Simulation summary

rev-vdW-DF2 run on hafnium zirconium selenide Hf3Zr2Se10 (C2/m), atomically thin sheet, 1 layer finished: electron affinity χ = 5.27 eV
r2SCAN meta-GGA run on mercury zinc sulfide HgZn2S3 (R3m), (11-20) face, 3.9 Å film finished: electron affinity χ = 3.66 eV